{"compound": "Ba2Ag3Cd", "space_group": "Imm2", "method": "r2SCAN meta-GGA", "magnetization M [Bohr magnetons per atom]": 0.00}
{"compound": "monoclinic O6 Sc1 Sr2 V1", "space_group": "C2/m", "method": "DFT (PBEsol)", "formation energy [eV atom⁻¹]": -3.06}
{"compound": "trigonal Cu1 Sc1 Se2", "space_group": "P3m1", "method": "HSE06+D3", "theoretical band-gap energy [eV]": 1.52}
{"compound": "trigonal Ge4 I2 Te3", "space_group": "P-3m1", "method": "r2SCAN+D4", "theoretical Kane energy EP of the lowest direct interband transition [eV]": 8.75, "theoretical absorption onset relative to the band gap [eV]": 0.02}
{"compound": "orthorhombic Al1 Ho2 Si2", "space_group": "Immm", "method": "r2SCAN meta-GGA", "remark": "4f moments left out", "magnetization M [Bohr magnetons per atom]": 0.00}
{"compound": "orthorhombic Ba3 Si1 Sn3 Sr1", "space_group": "Amm2", "method": "r2SCAN meta-GGA", "formation energy [eV atom⁻¹]": -0.73}
{"compound": "trigonal F6 K2 Se1", "space_group": "P-3m1", "method": "HSE06 hybrid DFT", "theoretical band-gap energy [eV]": 5.26}
{"compound": "hexagonal Cl1 Pb2 Sb1", "space_group": "P-6m2", "method": "r2SCAN with spin-orbit coupling", "r2SCAN+SOC band gap [eV]": 0.00, "topologically nontrivial band gap (r2SCAN) [eV]": 0.00}
{"compound": "orthorhombic Cl3 Cs2 Li1", "space_group": "Cmcm", "method": "r2SCAN+rVV10, at 0 K, by one route", "spontaneous polarisation [μC/cm2]": 0.0}
{"compound": "Zr5Si3S", "space_group": "P63/mcm", "method": "r2SCAN meta-GGA", "formation energy [eV atom⁻¹]": -1.11}
{"compound": "hexagonal La1 Pt2 Si2 Th1", "space_group": "P-6m2", "method": "linear response in PBEsol", "λe-ph": 0.94}
{"compound": "orthorhombic Au1 Li1 Na2 Se2", "space_group": "Ibam", "method": "an independent-particle absorption spectrum (r2SCAN, shifted to HSE06's gap)", "IPA optical dielectric constant": 4.75, "Abbe number (νd)": 12.9, "difference in optical absorption threshold between polarizations [eV]": 0.18, "theoretical absorption onset relative to the band gap [eV]": 0.60}
{"compound": "Nb2CP MAX phase", "method": "r2SCAN meta-GGA", "r2SCAN plasma frequency [eV]": 5.13, "r2SCAN resistivity of a square wire of width 8 nm at 300 K [μΩ·cm]": 30.9, "phonon-limited electrical resistivity at 77 K from the Ziman formula [μΩ·cm]": 1.67, "r2SCAN phonon-limited TCR at 300 K [% per K]": 0.42, "τ_Drude (300 K, r2SCAN) [fs]": 10.2, "ratio of the largest to the smallest principal resistivity calculated with r2SCAN": 1.17}
{"compound": "orthorhombic Li3 Mg1 Sb3 Zn2", "space_group": "Imm2", "method": "HSE06 hybrid DFT", "theoretical minimum vertical gap between the valence and conduction bands [eV]": 1.60, "ρ_calc [g/cm3]": 4.45}
{"compound": "CaAlSi3", "space_group": "P3m1", "method": "r2SCAN, for the best-conducting or the mean polarisation", "photon energy at which the imaginary part of the interband dielectric function reaches 1 (highest-conductivity polarization or polarization average) [eV]": 0.53}
{"compound": "LiSrP", "space_group": "Pnma", "method": "r2SCAN+rVV10", "remark": "without LO-TO splitting", "ω_max(Γ) [1/cm]": 382}